Calculated properties

Compound  Symmetry  Functional  Splitting of the top two valence bands [eV]
KSSbSe  P-1  r2SCAN+rVV10  0.37